Simulation summary

ordered RuP₀.₅As₀.₅ (Pmc2₁), (010) face, 6.5 Å film
functional: PBE
D(E) averaged from about 0.2 eV below to about 0.2 eV above E_F: 0.600 states/eV per atom

LaIn₃ (Pm3̄m), (111) face, 11.1 Å film
functional: PBEsol
D(E) averaged from about 0.2 eV below to about 0.2 eV above E_F: 0.549 states/eV per atom

fct FePt, (110) face, 7.6 Å film
functional: WC
D(E) averaged from about 0.2 eV below to about 0.2 eV above E_F: 1.064 states/eV per atom
maximum site-projected spin moment: 3.166 μB

AuSbS₂ (P4mm)
functional: PBE+D3(BJ)
D(E) averaged from about 0.2 eV below to about 0.2 eV above E_F: 0.230 states/eV per atom
Fermi-surface average of v_F: 10.47 10⁵ m/s

CoNiSi4 (Pmmn), (100) surface, 3.8 Å film
functional: LDA
D(E) averaged from about 0.2 eV below to about 0.2 eV above E_F: 0.443 states/eV per atom

ordered W₀.₅Mo₀.₅N (P3m1), (112̄0) face, 8.7 Å film
functional: r²SCAN+rVV10
D(E) averaged from about 0.2 eV below to about 0.2 eV above E_F: 0.521 states/eV per atom

Li (Im3̄m), (110) face, 9.7 Å film
functional: PBE+D3(BJ)
D(E) averaged from about 0.2 eV below to about 0.2 eV above E_F: 0.482 states/eV per atom

Hf2GeSi3 (C2), (100) surface, 4.4 Å film
functional: PBEsol
D(E) averaged from about 0.2 eV below to about 0.2 eV above E_F: 0.564 states/eV per atom

Y₂Re₂AlSb (Amm2), (010) face, 4.2 Å film
functional: PBEsol
D(E) averaged from about 0.2 eV below to about 0.2 eV above E_F: 0.831 states/eV per atom

Sn₂TeS₂Se (Cm)
functional: LDA
remark: doubtful
D(E) averaged from about 0.2 eV below to about 0.2 eV above E_F: 0.150 states/eV per atom

HfN (P6₃/mmc)
functional: PBEsol
D(E) averaged from about 0.2 eV below to about 0.2 eV above E_F: 0.254 states/eV per atom
Fermi-surface average of v_F: 5.106 10⁵ m/s

D022-TiGa₃ (I4/mmm)
functional: PBE
D(E) averaged from about 0.2 eV below to about 0.2 eV above E_F: 0.357 states/eV per atom
Fermi-surface average of v_F: 5.566 10⁵ m/s

Ti (Fm3̄m), (110) face, 5.7 Å film
functional: PBEsol
D(E) averaged from about 0.2 eV below to about 0.2 eV above E_F: 1.808 states/eV per atom

NaYAgIn (P4mm), (110) face, 7.7 Å film
functional: PBE
D(E) averaged from about 0.2 eV below to about 0.2 eV above E_F: 0.740 states/eV per atom

Sc₂VN₃ (P3̄m1), (101̄0) face, 5.2 Å film
functional: LDA
D(E) averaged from about 0.2 eV below to about 0.2 eV above E_F: 0.548 states/eV per atom

ZrNi₄As₂ (P4₂/mnm), (001) face, 3.7 Å film
functional: PBEsol
D(E) averaged from about 0.2 eV below to about 0.2 eV above E_F: 0.997 states/eV per atom

Ta3Ge4Si2 (C2), (001) surface, 13.4 Å film
functional: LDA
D(E) averaged from about 0.2 eV below to about 0.2 eV above E_F: 0.627 states/eV per atom

HfCoNiSi₂ (I4̄m2), (100) face, 5.6 Å film
functional: PBE
D(E) averaged from about 0.2 eV below to about 0.2 eV above E_F: 0.994 states/eV per atom

TiVS2, (010) film, about 12 Å thick (on the ordered crystal's own axes)
functional: r2SCAN
D(E) averaged from about 0.2 eV below to about 0.2 eV above E_F: 0.568 states/eV per atom

PtPdMg₂ (C2/m), (010) face, 7.5 Å film
functional: PBE
D(E) averaged from about 0.2 eV below to about 0.2 eV above E_F: 0.412 states/eV per atom

orthorhombic PdSi, (010) face, 5.2 Å film
functional: PBEsol
D(E) averaged from about 0.2 eV below to about 0.2 eV above E_F: 0.398 states/eV per atom

ScNbB₂ (Pmn2₁), (100) face, 4.7 Å film
functional: PBE
D(E) averaged from about 0.2 eV below to about 0.2 eV above E_F: 0.531 states/eV per atom

TiNiGe2 (Pmn21)
functional: LDA
D(E) averaged from about 0.2 eV below to about 0.2 eV above E_F: 0.420 states/eV per atom

Sc₃Al (Pm3̄m), (111) face, 10.1 Å film
functional: LDA
D(E) averaged from about 0.2 eV below to about 0.2 eV above E_F: 1.586 states/eV per atom

B20 MnSi (P213)
functional: PBE
D(E) averaged from about 0.2 eV below to about 0.2 eV above E_F: 0.617 states/eV per atom
spin polarisation near the Fermi level: -52.18 %
maximum site-projected spin moment: 0.997 μB
measured: ordered moment 0.4 μB (B20, for Mn, approximate, helical ordered state)

Mn₃Sn (P6₃/mmc), (0001) face, 8.6 Å film
functional: PBE
D(E) averaged from about 0.2 eV below to about 0.2 eV above E_F: 1.071 states/eV per atom
spin polarisation near the Fermi level: -10.69 %
maximum site-projected spin moment: 2.955 μB

WMo (Cmme)
functional: PBE
D(E) averaged from about 0.2 eV below to about 0.2 eV above E_F: 0.556 states/eV per atom
Fermi-surface average of v_F: 7.379 10⁵ m/s

Heusler Co₂FeGe (Fm3̄m)
functional: LDA
remark: doubtful
D(E) averaged from about 0.2 eV below to about 0.2 eV above E_F: 1.158 states/eV per atom
spin polarisation near the Fermi level: -62.52 %

RuNiSi₄ (P4/mmm), (101) face, 6.4 Å film
functional: PBEsol
D(E) averaged from about 0.2 eV below to about 0.2 eV above E_F: 0.410 states/eV per atom

B2 AuMg (Pm3̄m)
functional: LDA (VWN)
D(E) averaged from about 0.2 eV below to about 0.2 eV above E_F: 0.281 states/eV per atom
Fermi-surface average of v_F: 13.47 10⁵ m/s

TiSe (Pnma), (001) face, 6.2 Å film
functional: PBEsol
D(E) averaged from about 0.2 eV below to about 0.2 eV above E_F: 1.006 states/eV per atom

Pt (Fm3̄m), (110) face, 6.9 Å film
functional: r2SCAN
D(E) averaged from about 0.2 eV below to about 0.2 eV above E_F: 1.679 states/eV per atom